At the rev-vdW-DF2 level, AlH(CH3)2 adsorbed on Al-terminated γ-TiAl(110) precovered with 7.3 Br per nm² (1.37 nm² cell) (remark: the surface itself rearranges; the layer has a lower arrangement that the search missed; may include a further rebuilding of the surface) shows a shortest H–Al bond length between adsorbate and surface of 1.73 angstrom, a maximum Al–C bond distance in the adsorbate of 1.97 angstrom and an aluminum–hydrogen bond length in the adsorbate of 1.71 angstrom.